Calculated properties

| crystal | symmetry | functional | result |
|---|---|---|---|
| AsC₂SbTi₄ | No. 187 | r2SCAN | real part of the relative permittivity at 633 nm -1.3; imaginary dielectric function ε_2(633 nm) 18 |
| AlLaOY₂ | No. 123 | r2SCAN | d_NN(Y–O) 2.38 angstrom; d_NN(La–O) 2.50 angstrom; d_NN(La–Al) 3.37 angstrom |
| AlB₅Ni₁₂ | No. 71 | r2SCAN | Ni 3d partial density of states at the Fermi level per eV per Ni atom 0.47; Al 3p partial density of states at the Fermi level per eV per Al atom 0.24; B 2p partial density of states at the Fermi level per eV per B atom 0.21 |
| Ag₃LaNi₂ | No. 191 | r2SCAN | Ag 4d orbital occupancy per atom 9.8; barycentre of the filled part of the Ag 4d band referenced to the Fermi energy -5.21 eV |
| CHF2KO4S2 | P21/c | r2SCAN+rVV10 | ΔH_f -1.34 eV per atom |
| TaNb2Rh3 | P4/mmm | r2SCAN | volume 15.6 A^3/atom |
| BrF₅K₆ | No. 12 | r2SCAN | K 3p orbital occupancy per atom 6.0; normalized first moment of the occupied K 3p projected density of states about the VBM -10.77 eV; Br 4p orbital occupancy per atom 5.8; normalized first moment of the occupied Br 4p projected density of states about the VBM -0.15 eV; F 2p orbital occupancy per atom 5.8; normalized first moment of the occupied F 2p projected density of states about the VBM -1.06 eV |
| Ca₅Ni₃ | No. 140 | r2SCAN | shortest Ni–Ni bond length 2.27 angstrom; d_NN(Ca–Ni) 2.97 angstrom |
| KIrCl6 | F-43m | r2SCAN+rVV10 | bulk modulus K 17 GPa |
| GaHf₃Pt₁₂ | No. 123 | r2SCAN | bare conduction-electron plasma energy E_p 2.59 eV; minimum Drude plasma frequency over polarization directions 2.36 eV; lowest bulk plasmon energy 13.43 eV; solar absorptance at zero transmittance 45 %; VLT (10 nm film) 13 %; spectral width of the indefinite-permittivity range 0.00 eV |
| Fe₄TaTi₅ | No. 123 | r2SCAN | ρλ along the worst axis 41.1 ×10⁻¹⁶ Ω m² |
| Mo₃Ta₂Ti₃ | No. 71 | r2SCAN | real part of the relative permittivity at 633 nm -2.0; imaginary dielectric function ε_2(633 nm) 24 |
| copper magnesium tin selenide | No. 111 | r2SCAN | interband imaginary permittivity ε″ at 0.5 eV 4.3; interband imaginary permittivity ε″ at 0.75 eV 4.4; interband imaginary permittivity ε″ at 1 eV 4.9; interband imaginary permittivity ε″ at 1.25 eV 6.6; interband imaginary permittivity ε″ at 1.5 eV 5.7; interband imaginary permittivity ε″ at 2 eV 3.7 |
| Cl₆Cs₂HgPd | No. 139 | HSE06 | computed smallest direct gap 2.41 eV; computed band gap with SOC 2.16 eV; computed direct band gap with SOC 2.41 eV |
| Mo₄Ta₅Zn | No. 123 | r2SCAN | average Bader charge of Ta 0.60 e; average Bader charge of Mo -0.58 e; average Bader charge of Zn -0.68 e |
| Co₆Sn₅Y₃ | No. 71 | r2SCAN | average Bader charge of Y 1.64 e; average Bader charge of Co -0.39 e; average Bader charge of Sn -0.52 e |
| LaNi3B | Imma | r2SCAN | bare conduction-electron plasma energy E_p 2.18 eV; minimum Drude plasma frequency over polarization directions 1.92 eV; lowest bulk plasmon energy 10.18 eV; −Re(ε)/Im(ε) at a wavelength of 633 nm 0.27; solar absorptance at zero transmittance 41 %; VLT (10 nm film) 23 % |
| CoInNNi₂ | No. 123 | r2SCAN | saturation magnetisation μ_0M_s 0.27 T; spin polarization at E_F -66 % |
| C₁₂H₁₄Br₂N₂PdS | No. 2 | r2SCAN+rVV10 | energy above the convex hull 229 meV/atom; cohesive energy 4.63 eV per atom; density ρ 2.32 g/cc |
| Al₄HfNi₂Sc | No. 38 | r2SCAN | ΔH_f -0.67 eV per atom |
| Sc6Rh5Si | Cmmm | r2SCAN | average Bader charge of Sc 1.57 e; average Bader charge of Rh -1.60 e; average Bader charge of Si -1.38 e |
| BaO₄Yb₂ | No. 62 | r2SCAN | mean atoms-in-molecules (AIM) basin volume for Ba 21.8 Å³; mean atoms-in-molecules (AIM) basin volume for Yb 12.4 Å³; mean atoms-in-molecules (AIM) basin volume for O 14.5 Å³ |
| AgSr₂Zn | No. 123 | r2SCAN | DOS at E_F 0.81 per eV per atom |
| Ce₂Fe₂O₅S₂ | No. 139 | r2SCAN | volume 15.5 A^3/atom |
| Br₈Fe₂Na₃ | No. 12 | r2SCAN+U+rVV10 | ΔH_f -1.16 eV per atom |
| Ca₂MgO₆Rh | No. 14 | r2SCAN | electron band mass 1.00 m_e |
| Ca₃Mg₁₁ | No. 71 | r2SCAN | optical absorption per unit volume of a small spherical particle in water between 400 and 700 nm 18 μm²/μm³; optical absorption per unit volume of a small spherical particle in water between 700 and 1350 nm 2.8 μm²/μm³ |
| Co₂TaTe₆ | No. 12 | r2SCAN+rVV10 | volume 25.2 A^3/atom |
| Hf₄RhRu₃ | No. 47 | r2SCAN | DOS at E_F 0.46 per eV per atom |
| Ca4IrSn | C2/c | r2SCAN | density ρ 4.39 g/cc |
| AgO₅PPu | No. 15 | r2SCAN+U | magnitude of the Pu spin magnetic moment with spin-orbit coupling 3.33 Bohr magnetons; net spin moment μ_S from a spin-orbit calculation 3.84 μB per formula unit |
| LaZn2Sn2 | I4/mmm | r2SCAN | spectral width of the indefinite-permittivity range 0.00 eV; mean ε2 over 800–2500 nm (interband only, no Drude term) 33 |